Simulation summary

DFT (r2SCAN) run on beta-Ga2O3 (C2/m), In on Ga's site next to Li on Ga's site, charge -2, on the Ga site with 6 O at 1.94 to 2.07 Å (remark: such values missed their lab check) finished: O 1s initial-state CLS (binding-energy scale, perfect-crystal reference) of one atom at a distance of 1.4 Å from the defect centre = -1.52 eV, O 1s initial-state CLS (binding-energy scale, perfect-crystal reference) of one atom at a distance of 1.5 Å from the defect centre = -1.51 eV, O 1s initial-state CLS (binding-energy scale, perfect-crystal reference) of one atom at a distance of 2.4 Å from the defect centre = -1.64 eV, O 1s initial-state CLS (binding-energy scale, perfect-crystal reference) of one atom at a distance of 2.6 Å from the defect centre = -0.84 eV, O 1s binding energy shift from the defect-free crystal in the initial-state approximation, for one atom 2.7 Å from the defect centre (lower value of 2 site types at this distance) = -1.44 eV, initial-state O 1s core-level shift (CLS, binding-energy scale) from pristine bulk for one atom in the shell 2.7 Å from the defect center, higher in value of the shell's 2 site classes = -0.80 eV
DFT (r2SCAN) run on monoclinic hafnium oxide, carbon–yttrium defect pair (CO–YHf), charge state +3, at the O site coordinated by 3 Hf at 2.04–2.14 Å (remark: such values missed their lab check) finished: initial-state chemical shift of the oxygen 1s binding energy, referenced to the perfect host, for the atom with the 3rd highest value among 3 distinct kinds located 3.2 Å from the centre of the defect = 0.59 eV, O 1s BE(defective) − BE(pristine), initial state only, single atom, 2nd highest value of 3 kinds of site at 3.2 Å from the defect centre = 0.69 eV, O 1s binding energy shift from the defect-free crystal in the initial-state approximation, for one atom 3.2 Å from the defect centre (highest value of 3 site types at this distance) = 1.00 eV, O 1s initial-state CLS (binding-energy scale, perfect-crystal reference) of one atom at a distance of 3.3 Å from the defect centre = 0.59 eV, O 1s binding energy shift from the defect-free crystal in the initial-state approximation, for one atom 3.7 Å from the defect centre (lower value of 2 site types at this distance) = 0.36 eV, initial-state O 1s core-level shift (CLS, binding-energy scale) from pristine bulk for one atom in the shell 3.7 Å from the defect center, higher in value of the shell's 2 site classes = 0.77 eV
DFT (r2SCAN) run on rhombohedral lanthanum aluminate (R-3c, rhombohedral), hafnium–silicon defect pair (HfAl–SiAl), charge state +2 (remark: such values missed their lab check) finished: O 1s initial-state CLS (binding-energy scale, perfect-crystal reference) of one atom at a distance of 0.2 Å from the defect centre = 1.03 eV, O 1s ΔBE (initial state, defective minus perfect crystal, 2-atom average at 2.5 Å from the defect center) = 0.59 eV, oxygen 1s initial-state chemical shift in binding energy, referenced to the perfect lattice and averaged over the 2 atoms in the lower-valued of 2 distinct sets lying 2.7 Å from the centre of the defect = 0.56 eV, initial-state O 1s core-level binding energy shift relative to the pristine crystal, averaged over 2 atoms at 2.7 Å from the defect center (higher value of 2 inequivalent site types at that distance) = 0.62 eV, O 1s ΔBE (initial state, defective minus perfect crystal, 2-atom average at 2.9 Å from the defect center) = 0.64 eV, O 1s initial-state CLS (binding-energy scale, perfect-crystal reference) of one atom at a distance of 3.7 Å from the defect centre = 0.64 eV
DFT (r2SCAN) run on corundum (alumina), yttrium–hydrogen defect pair (Y_{Al}–H_{i}), charge state +1 (remark: such values missed their lab check) finished: O 1s initial-state CLS (binding-energy scale, perfect-crystal reference) of one atom at a distance of 1.0 Å from the defect centre = 2.25 eV, O 1s initial-state CLS (binding-energy scale, perfect-crystal reference) of one atom at a distance of 1.9 Å from the defect centre = 0.30 eV, O 1s initial-state CLS (binding-energy scale, perfect-crystal reference) of one atom at a distance of 2.3 Å from the defect centre = 0.20 eV, O 1s initial-state CLS (binding-energy scale, perfect-crystal reference) of one atom at a distance of 2.4 Å from the defect centre = 0.33 eV, O 1s initial-state CLS (binding-energy scale, perfect-crystal reference) of one atom at a distance of 2.6 Å from the defect centre = 0.43 eV, O 1s initial-state CLS (binding-energy scale, perfect-crystal reference) of one atom at a distance of 2.7 Å from the defect centre = 0.70 eV
DFT (r2SCAN) run on monoclinic zirconia (P21/c, monoclinic), niobium–oxygen defect pair (Nb_{Zr}–O_{i}), charge state -1 (remark: such values missed their lab check) finished: initial-state O 1s core-level shift (CLS, binding-energy scale) from pristine bulk for one atom in the shell 3.5 Å from the defect center, higher in value of the shell's 2 site classes = -0.08 eV, O 1s ΔBE (initial state, defective minus perfect crystal, 2-atom average at 4.1 Å from the defect center) = -0.29 eV, O 1s initial-state CLS (binding-energy scale, perfect-crystal reference) of one atom at a distance of 4.9 Å from the defect centre = -0.25 eV, O 1s initial-state CLS (binding-energy scale, perfect-crystal reference) of one atom at a distance of 5.0 Å from the defect centre = -0.37 eV
DFT (r2SCAN) run on Si2N2O (Cmc21), Al on Si's site next to P on Si's site, charge 0 (remark: such values missed their lab check) finished: O 1s initial-state CLS (binding-energy scale, perfect-crystal reference) of one atom at a distance of 0.5 Å from the defect centre = 0.38 eV, N 1s ΔBE (initial state, defective minus perfect crystal, 2-atom average at 2.5 Å from the defect center) = 1.07 eV, N 1s initial-state CLS (binding-energy scale, perfect-crystal reference) of one atom at a distance of 2.6 Å from the defect centre = -0.96 eV, N 1s initial-state CLS (binding-energy scale, perfect-crystal reference) of one atom at a distance of 2.7 Å from the defect centre = -0.99 eV, N 1s initial-state CLS (binding-energy scale, perfect-crystal reference) of one atom at a distance of 2.9 Å from the defect centre = 1.02 eV, N 1s initial-state CLS (binding-energy scale, perfect-crystal reference) of one atom at a distance of 3.0 Å from the defect centre = -0.95 eV